First-principles data

crystal	space group	case	functional	remark	result	measured
BiSbS₂	P3m1	+3.6% (0001) biaxial strain, out-of-plane dimension fixed	PET-OMat-S+D3(BJ) (machine-learned potential)	-	energy relative to the unstrained cell 21.67 meV/atom; mean in-plane stress, positive in tension 3.411 GPa	-
HfMoO₄	P4/mmm	-	DFT-PBEsol	not the ground state	energy of formation -2.7 eV per atom	-
BST50	R3m	-	DFT-PBEsol	-	volume 12 Å³ per atom	-
tetragonal hafnium oxide	-	-	GW (G0W0 from PBE)	-	calculated band gap 6.3 eV	HfO2 (phase not stated): band gap 5.8 eV
YInN₂	P4/mmm	-	DFT-PBEsol	-	energy of formation -0.8 eV per atom	-
h-boron nitride	-	[11̄00], [112̄0] shear strain component = +5.4%	HSE06@PBE	-	calculated band gap 4.8 eV	unstrained BN (h-BN, P63/mmc): band gap 5.97 eV (approximate)
Hf₂SnSiO₈	I4̄m2	-	DFT-PBEsol	doubtful	hole mass (harmonic mean over directions) 3.805 m_e	-
ScYGaN3	P3m1	-	DFT-PBEsol	-	elastic constant C13 100.3 GPa; elastic constant C33 378.1 GPa; elastic constant C44 79.19 GPa; Poisson's ratio (Hill average) 0.319; longitudinal speed of sound in a polycrystal 7.174 km/s; transverse speed of sound in a polycrystal 3.697 km/s	-